Calculated properties

Formula & Space group & Case & Method & Remark & Specific surface energy [J/m²] \\
\hline
HfZrMo(1 0 0) & I4mm & 6.7 Å thick film & HSE06 & doubtful: it includes the strain energy of another functional's geometry & 2.1 \\
La4N2O & R-3m & (11-20) surface, 3.6 Å film & PBEsol & - & 0.7 \\
TiAg2Al(1 1 0) & P4/mmm & 8.4 Å thick film & r2SCAN & - & 1.3 \\
SrY2S3(11-20) & P-3m1 & 4.0 Å thick film & r2SCAN+SOC & doubtful: it includes the strain energy of another functional's geometry & 1.0 \\
In3AlAs2Sb2(11-20) & P3m1 & 6.6 Å thick film & HSE06 & doubtful: it includes the strain energy of another functional's geometry & 0.4 \\
RhSn4(1 1 0) & Ccce & 11.1 Å thick film & HSE06 & doubtful: it includes the strain energy of another functional's geometry & 0.7 \\
LuNbO4(1 1 0) & C2/m & 11.3 Å thick film & CHGNet 0.3.0+D3(BJ) (machine-learned potential) & - & 0.7 \\
Ti4FeRh(1 1 0) & P4/mmm & 6.4 Å thick film & r2SCAN+rVV10 & - & 2.5 \\
HfNb2Si2(1 0 0) & P4/mbm & 10.2 Å thick film & r2SCAN+SOC & - & 2.8 \\
V4Fe5Ga(1 1 0) & P4/mmm & 6.0 Å thick film & r2SCAN & doubtful: it includes the strain energy of another functional's geometry & 2.3 \\
La3NiSn(10-10) & P6_3/mmc & 19.2 Å thick film & LDA & doubtful: it includes the strain energy of another functional's geometry & 0.7 \\
Nb4V2Mo3(10-10) & P-3m1 & 11.6 Å thick film & PBEsol & - & 3.0 \\
UMn4P2(1 0 0) & P4_2/mnm & 10.4 Å thick film & PBEsol & doubtful: the cells may be in different spin or electronic states, so their differences needn't come from the stated change & 2.8 \\
KLi2AsBr6(11-20) & R-3 & 10.0 Å thick film & PBEsol & - & 0.2 \\
InSnI3(0 0 1) & C2/m & 11.6 Å thick film & HSE06 & - & 0.0 \\
Pd6BBi2(1 1 1) & Fm-3m & 4.8 Å thick film & r2SCAN & - & 0.8 \\
Rh3Ga2Al2(0001) & R-3m & 13.5 Å thick film & HSE06 & doubtful: it includes the strain energy of another functional's geometry & 1.3 \\
ilmenite-type CaSnO3(10-11) & - & 13.6 Å thick film & SevenNet-0 (machine-learned potential) & - & 1.2 \\
Ti5AlPb2(1 0 1) & I4/mcm & 6.9 Å thick film & WC & doubtful: it includes the strain energy of another functional's geometry & 1.8 \\
NbPt2(1 1 0) & I4/mmm & 7.2 Å thick film & r2SCAN & - & 1.8 \\
Ti3TaRu4(1 1 0) & P4/mmm & 4.3 Å thick film & r2SCAN & - & 2.5 \\
MgZr2N & R3m & (11-20) surface, 4.9 Å film & HSE06 & doubtful: it includes the strain energy of another functional's geometry & 1.7 \\
CsCl-type NpAs & Pm-3m & (110) surface, 7.3 Å film & MACE-MPA-0 (machine-learned potential) & - & 0.9 \\
C49 TiSi2(1 1 0) & Cmcm & 13.6 Å thick film & PBEsol & - & 2.1 \\
GaAl5 & P-6m2 & (11-20) surface, 8.5 Å film & optB88-vdW & doubtful: it includes the strain energy of another functional's geometry & 0.9 \\
GeSi3C3Sn & Amm2 & (010) surface, 13.8 Å film & HSE06 & doubtful: it includes the strain energy of another functional's geometry & 1.6 \\
Ag2CuSnSe4(1 0 0) & I-4 & 5.9 Å thick film & GAM & doubtful: it includes the strain energy of another functional's geometry & 0.3 \\
marcasite-type NiSe2 & Pnnm & (100) surface, 7.3 Å film & PBEsol & - & 0.9 \\
YRhNiB2C(1 0 0) & I-4m2 & 3.6 Å thick film & r2SCAN & - & 2.3 \\
TlAuI6(1 0 0) & C2/m & 14.4 Å thick film & PET-MAD-S 1.6 (machine-learned potential) & - & 0.1 \\
In4N3As(11-20) & P3m1 & 7.3 Å thick film & PET-OMat-S (machine-learned potential) & - & 0.6 \\
Hg3SeTe2(1 0 0) & I-4m2 & 4.5 Å thick film & PET-OMAD-S (machine-learned potential) & - & 0.1 \\